formula; space group; system; theory; remark; result
gaseous Ge(NMe2)⁺; -; singlet, cation of: (dimethylamido)germanium; ωB97X-D3(BJ); -; zero-point energy 2.247 eV
the transition state of the gas-phase protolysis Pt(CH3)2(cod) + CH3OH → Pt(CH3O)(CH3)(cod) + CH4; -; "singlet path; cod: 1,5-cyclooctadiene"; ωB97X-D3(BJ); -; "Pt-C distance (breaking bond) 2.41 Å; Pt-C Mayer bond order (breaking bond) 0.48; H-O distance (breaking bond) 1.24 Å; H-O Mayer bond order (breaking bond) 0.41; Pt-O distance (forming bond) 2.27 Å; Pt-O Mayer bond order (forming bond) 0.29"
gas-phase dissociation 1,3-C4F6⁺ → C2F3⁺ + C2F3; -; parent molecule: hexafluoro-1,3-butadiene; ωB97M-V//ωB97X-D3(BJ); "not checked against measurements; a ground state's spin is unsure"; dissociation energy at 0 K 6.44 eV
the reaction H2O* + F* → HF* + OH* on Al-terminated θ-CuAl2(001); -; -; harmonic transition-state theory on optB88-vdW//rev-vdW-DF2; "the same calculation in rev-vdW-DF2 missed its lab check on barriers; a lower minimum than the products' lies just after the saddle"; log10 of the backward rate constant in s⁻¹ (300 °C, per site at unit coverages) 13.1
Ir (fcc) sigma-3 (111)[1-10] symmetric tilt grain boundary containing N; -; solute coverage of one atom per 0.77 nm²; r2SCAN; only its sign was checked against measurements; "Rice-Wang change in the work of separation per solute atom (negative if embrittling) (solute left where the cleavage finds it) -2.86 eV; change in the work of separation per area (solute left where the cleavage finds it) -0.60 J/m²"
aqueous-phase Si–N bond cleavage by H2O in the silicon nitride model cluster Si(NH2)2F-NHSiH3; -; +4 explicit H2O, pure H2O, associative; ωB97M-V/SMD//B3LYP-D4; this method missed its lab check; "Gibbs energy of the fourth intermediate relative to the separated reactants (adduct, 25 °C) 30.9 kJ/mol; Gibbs energy of the fifth intermediate relative to the separated reactants (adduct, 25 °C) 12.8 kJ/mol; Gibbs energy of the sixth transition state relative to the separated reactants (Si-N breaks, 25 °C) 22.3 kJ/mol; Gibbs energy of the product complex relative to the separated reactants (25 °C) -66.2 kJ/mol"
S-doped InP (F-43m, 6.1×10²⁰ cm⁻³, 3.12% of P sites substituted); -; neutral dopants in a periodic supercell, lattice constants fixed at the undoped r2SCAN+rVV10 values, without SOC; TASK on r2SCAN geometries; "the same calculation in HSE06 missed its lab check; the sampled k-points may miss some valleys"; "rise of the absorption edge (undoped host with as many electrons in jellium) 0.792 eV; optical effective mass (undoped host with as many electrons in jellium) 0.281 m_e; unscreened plasma energy (undoped host with as many electrons in jellium) 1.73 eV"
neutral Si atom interacting with a neutral Os atom in vacuum; -; interaction energy as a fraction of the bare internuclear repulsion, lowest state identified; scalar-relativistic r2SCAN; "not checked against measurements; lacks spin-orbit coupling, which matters here"; "screening function (0.9 Å apart) 0.0109; screening function (1 Å apart) 0.00751; screening function (1.1 Å apart) 0.00512; screening function (1.2 Å apart) 0.00346; screening function (1.3 Å apart) 0.00230; screening function (1.4 Å apart) 0.00142"
nitrogen-on-oxygen substitutional defect in In2O3 (amorphous); -; site: O, original coordination: 4 In (2.06, 2.13, 2.21, 2.44 Å); DD-PBE0; "a learned potential made the glass; not checked against measurements, and a related check on crystals missed; one site in one model"; "transition level below conduction band (+1/-1) 0.62 eV; transition level above valence band (+1/-1) 1.88 eV"
normal spinel magnesium aluminate; -; copper dopant on a magnesium site; r2SCAN with HSE06 band edges; "less sure for a partly filled d or f shell; the carriers may be the host's own; a charge may not be stable; the host's gap may be too narrow; this method missed its lab check"; "transition level above valence band (+2/+1) 0.60 eV; transition level below conduction band (+2/+1) 6.58 eV"
gas-phase dissociative electron attachment e⁻ + 1,3,5-C6H3F3 → C6H2F3 (SMILES Fc1[c]c(F)cc(F)c1) + H⁻; -; parent molecule: 1,3,5-trifluorobenzene; ωB97M-V//ωB97X-D3(BJ); not checked against measurements; thermochemical threshold energy at 0 K 4.35 eV
gaseous RhHClI(PF3)2; -; -; ωB97X-D3(BJ); -; dipole moment 4.60 D
tetragonal YTe2; #129; DFT-r2SCAN optimised crystal structure; r2SCAN+SOC; without dispersion, so weakly bound layers or chains may lie too far apart; "product ρλ of resistivity and mean free path (constant mean free path, along a) 19.4 ×10⁻¹⁶ Ω m²; product ρλ of resistivity and mean free path (constant mean free path, along c) 7350 ×10⁻¹⁶ Ω m²; product ρλ of resistivity and mean free path (constant mean free path, from the conductivity's mean over directions) 29.0 ×10⁻¹⁶ Ω m²"
amorphous In-Ga-Zn oxide (In:Ga:Zn = 1:3:2); -; "O atom (bonded to 1 In, 2 Ga and 1 Zn; to 1 In and 2 Ga without the defect; 2.27 Å from the defect) at an O vacancy (charge +2; the missing O was bonded to 1 In, 1 Ga and 1 Zn; nearest metals Zn at 2.4 Å, In at 2.5 Å, Ga at 2.8 Å, Zn at 3.1 Å and Zn at 3.3 Å)"; r2SCAN; "such values missed their lab check; a learned potential made the glass"; "quadrupole coupling C_Q of ¹⁷O -2.62 MHz; field-gradient asymmetry η 0.78"
gas-phase reaction AlBr3(thf) → AlBr3 + THF; -; thf: tetrahydrofuran; a collision-limit estimate on CCSD(T)//PBE0-D3(BJ); not checked against measurements; "log10 of an upper bound on the high-pressure rate constant in s⁻¹ (200 °C) 1.7; log10 of an upper bound on the high-pressure rate constant in s⁻¹ (300 °C) 4.6; log10 of an upper bound on the high-pressure rate constant in s⁻¹ (400 °C) 6.7"
amorphous Ta2O5 with 4.7 OH per nm², carrying the product of O-H* + Ru(dmbd)(CO)3 → O-Ru(CO)3(dmbd·H)*; -; reaction Ru(CO)3(dmbd·H)* + H2 → RuH(CO)3* + dmbd·H2, A = 1.27 nm² per cell; optB88-vdW//r2SCAN+rVV10; "not checked against measurements; one patch of a glass that a learned potential made; the precursor's own reaction is doubtful; the slab has a lower form"; "reaction energy (from the separated reactants to the adsorbed products) -0.09 eV; reaction energy (from the separated reactants to the separated products) 0.90 eV; reaction energy (from the separated reactants to the separated products, with the surface annealed) 0.60 eV; desorption energy of the gaseous product 0.99 eV"
gaseous HfCl; -; name: hafnium monochloride; B2GP-PLYP-D3(BJ)//ωB97X-D3(BJ); "not checked against measurements; spin-contaminated; not a one-electron transition, so may not be a spectrum's first strong band"; vertical electron affinity 0.36 eV
gas-phase reaction Sn(OEt)4 + HF → SnF(OEt)3 + EtOH; -; -; PBE0-D3(BJ); not checked against measurements; "reaction enthalpy at 298 K -27.6 kJ/mol; reaction entropy at 298 K and 1 bar 43 J/(mol K)"
amorphous indium gallium zinc oxide with an atomic ratio of In:Ga:Zn = 2:1:1; -; "Zn atom (bonded to 4 O; 3.26 Å from the defect) at interstitial H (charge -1; as H on metal; nearest metals Ga at 1.7 Å, Ga at 1.7 Å, Ga at 2.8 Å, Ga at 3.1 Å and Zn at 3.3 Å)"; LAK on r2SCAN geometries; "such values missed their lab check; a learned potential made the glass; usually not the lowest form at this charge"; quadrupole coupling C_Q of ⁶⁷Zn -28.2 MHz
m-hafnium oxide; -; nitrogen dopant on an oxygen site adjacent to the hydrogen interstitial, on O bonded to 3 Hf at 2.08 Å on average, magnetization 1 μB per cell at charge +3 and 0 μB per cell at charge +2, not the lowest-energy form at charge +2; DD-r2SCAN; "one charge is never the lowest (negative U); it has rearranged away from the named sites; the pair isn't bound at some charges; such values missed their lab check"; emission width at 0 K (electron capture at charge +3) 0.46 eV
the reaction Rh(CO)* → Rh* + CO* on Rh(111); -; -; harmonic transition-state theory on RPBE//rev-vdW-DF2; -; "log10 of the forward rate constant in s⁻¹ (200 °C) 8.5; log10 of the forward rate constant in s⁻¹ (300 °C) 9.3; log10 of the forward rate constant in s⁻¹ (400 °C) 9.8; log10 of the backward rate constant in s⁻¹ (300 °C, per site at unit coverages) 11.4"
pseudomorphic Al on bare cubic TaN(100); -; -; RPBE; "the same calculation in r2SCAN+rVV10 missed its lab check on wetting; depends on the slab's thickness, as the crystal is unstable; a layer relaxed to another structure in this method; a soft, vacancy-free slab, unlike the real crystal; the slab's layers can slide, which moves energies by 0.2 eV"; "energy per atom to add monolayer 1 from the unstrained bulk metal (negative if it wets) 0.24 eV; change in surface energy from the first monolayer, against the bulk metal 0.40 J/m²; binding energy per atom of the first monolayer against free atoms (positive if bound) 2.92 eV"
amorphous oxide of In and Zn in the atomic ratio 1:3; -; "Zn atom (bonded to 4 O; to 5 O without the defect; 2.43 Å from the defect) at an O vacancy holding one H (charge +1; as H on metal; the missing O was bonded to 1 In and 3 Zn; nearest metals Zn at 2.0 Å, Zn at 2.0 Å, In at 2.4 Å, Zn at 2.4 Å and Zn at 3.2 Å)"; r2SCAN; "such values missed their lab check; a learned potential made the glass; the sign means little, as η is near 1"; "quadrupole coupling C_Q of ⁶⁷Zn 24.6 MHz; field-gradient asymmetry η 0.99"
wurtzite-structure AlN with 8.33% of its cation sites occupied by Gd; -; (0001)-oriented film at +3% biaxial strain, single Al44Gd4N48 special quasirandom structure, monodomain; LDA; the same calculation in r2SCAN+rVV10 missed its lab check; piezoelectric constant d33,f of a clamped film (along its normal) 10.12 pm/V